With PET-OMAD-S (machine-learned potential), we obtain for the (110) surface of tetragonal RhPt (space group P4/mmm) (7.7 Å thick layer) a surface energy of 2.39 J/m².